DFT results

TM gives a neutral H interstitial in La9ScSn2 (P4/mmm) (24-atom cell) a density of states within about 0.4 eV of the Fermi level of 1.179 states/eV per atom.

DFT-r2SCAN gives Ag substituting for Pd (site 2 of 3) in Pd5AuAl6 (P2/m) (1 in 20) a substitution energy of 1.74 eV.

DFT (LDA) predicts that the (110) Hf2 Rh1 Ru1 surface (Fm-3m) (film thickness 9.1 Å) (remark: doubtful: it includes the strain energy of another functional's geometry) has a surface energy of 2.11 J/m2.

DFT-r2SCAN predicts that wurtzite indium monoantimonide (P6_3mc) has an elastic constant C44 of 17.70 GPa, a Poisson's ratio (Hill average) of 0.282, a longitudinal speed of sound in a polycrystal of 3.587 km/s, a transverse speed of sound in a polycrystal of 1.978 km/s and an elastic Debye temperature of 200.2 K. Measurements on InSb (F-43m) find a longitudinal speed of sound of 3.59 km/s (293 K), a transverse speed of sound of 1.91 km/s (293 K) and a Debye temperature of 200 K (calorimetric, limit at 0 K). Measurements on InSb (sphalerite, F-43m) find a Poisson's ratio of 0.27.

PBEsol+DMFT predicts that the neutral point defect V_Ta (next to 4 Al, 4 Ru and 4 Ta) in Al1 Ru2 Ta3 (P4/mmm) (24-atom host supercell) has a largest lasting moment of a d shell in the paramagnet of 0.083 μB and a largest instantaneous moment of a d shell of 1.506 μB.

DFT-r2SCAN predicts that Mo substituting for Si in C54 TiSi2 (Fddd) (1 in 24) has a density of states within about 0.4 eV of the Fermi level of 0.400 states/eV per atom.

DFT-r2SCAN predicts that a neutral P vacancy in BaCuPS4 (I-4) (28-atom cell) has a net spin moment of the cell of 1 μB and a largest spin moment on one atom of 0.214 μB.

DFT (LDA) predicts that the (100) Al2 Ni1 surface (C2/m) (film thickness 6.4 Å) has a work function of 4.55 eV.

DFT-r2SCAN gives the (10-10) Ni4 Sc3 Y1 surface (R-3m) (film thickness 3.8 Å) a density of states within about 0.2 eV of the Fermi level of 0.759 states/eV per atom.

optB88-vdW predicts that the (110) Hf1 Sc1 Zn2 surface (P4/mmm) (film thickness 6.9 Å) has a work function of 3.44 eV.

AM05 gives the (100) ordered In0.2Al0.8P surface (I-4) (film thickness 4.4 Å) an ionization energy of 5.46 eV.

HSE03 gives Ge1 N4 Si2 (Pm) a calculated band gap of 5.03 eV.

PET-MAD-S 1.6 (machine-learned potential) predicts that Br4 Cs2 Mg1 (I4/mmm) has a formation energy of -2.05 eV/atom.

DFT-r2SCAN predicts that the point defect Sr_Rb in Ga1 H2 Rb1 (Pnma) (substitution level 1/16) has a calculated widest gap near the Fermi level of 1.643 eV and a calculated gap between filled and empty levels of 0.000 eV.

DFT-r2SCAN gives the neutral point defect Sn_Au (site 3 of 3) in Au6 Pd7 Sn3 (P4/mmm) (32-atom host supercell) a density of states within about 0.4 eV of the Fermi level of 0.331 states/eV per atom.

HISS+SOC predicts that the (001) Br2 Cl2 Cs2 Pb1 surface (I4/mmm) (film thickness 8.9 Å) has a calculated band gap of 2.59 eV.